r²SCAN gives Ca2Al3Zr16N21 in R3m, no. 160 a ρ of 6.27 g/cm³, a decomposition energy ΔE_d (compound minus competing phases) of 34 meV atom⁻¹, a cohesive energy of the solid of 6.76 eV per atom and a DOS at E_F of 0.25 per eV per atom.
r²SCAN+rVV10 gives PdBi2 in P4/mmm a ρ of 11.07 g/cm³, a cohesive energy of the solid of 3.30 eV per atom and a DOS at E_F of 0.576 per eV per atom. As measured, PdBi2 (froodite, C2/m) has a density of 11.5 g/cm³ (synthetic, measured).